Task: estimate the r²SCAN+rVV10 result for the reaction Ru(EtCp)2 → C14H17Ru* + H* (by C-H scission; Ru(EtCp)2 = bis(ethylcyclopentadienyl)ruthenium) at a full inhibitor layer of butylphosphonic acid (bound by BuPO3H2 → PC4H10O3* + ½ H2; 5.4 per nm²), less one molecule per cell, on bare copper(111) (slab cell with a surface area of 1.48 nm²) (remark: an unconfirmed saddle; the inhibitors move aside, over an unknown barrier; the reference layer relaxed to a lower form).
Answer: q<sub>B</sub>(reacting Cu, TS) from Bader charge analysis 0.17 e, q<sub>B</sub>(reacting C, TS) from Bader charge analysis -0.19 e and q<sub>B</sub>(reacting H, TS) from Bader charge analysis -0.13 e